DFT results

| formula | symmetry | theory | formation energy per atom [eV atom⁻¹] |
|---|---|---|---|
| Mo2SeTe3 | #25 | rev-vdW-DF2 | -0.4 |